Calculated properties

According to LAK on r²SCAN geometries, an In atom (bonded to 5 O; to 6 O without the defect; 2.57 Å from the defect) at an O vacancy holding two H (charge +2; as one H on metal and a hydroxyl; the missing O was bonded to 3 In and 1 Zn; nearest metals In at 2.1 Å, In at 2.1 Å, In at 2.6 Å, Zn at 2.9 Å and In at 3.2 Å) in a-InZnO (In:Zn = 2:1) (remark: such values missed their lab check, which had only other elements; a learned potential made the glass) has a quadrupole coupling C_Q of ¹¹⁵In of 289 MHz. At the r²SCAN with semicore states level, an In atom (bonded to 6 O at 2.13 to 2.32 Å) in a-InGaO (In:Ga = 2:1) (pristine structure from quench run 6) (remark: such values missed their lab check, which had only other elements; a learned potential made the glass) shows a quadrupole coupling C_Q of ¹¹⁵In of -180 MHz.